First-principles data

compound	case	method	remark	C_Q(⁷¹Ga) [MHz]	electric field gradient asymmetry parameter
amorphous InGaZnO4	Ga atom (bonded to 4 O; 3.51 Å from the defect) at an O vacancy holding one H (charge -1; as H on metal; the missing O was bonded to 2 In, 1 Ga and 1 Zn; nearest metals In at 1.6 Å, In at 2.0 Å, Zn at 2.2 Å, Ga at 3.3 Å and Ga at 3.4 Å)	DFT-r2SCAN	such values missed their lab check; a learned potential made the glass; metals trap two of the electrons, and in HSE06 such forms are almost never as stable as charge +1	-10.8	0.84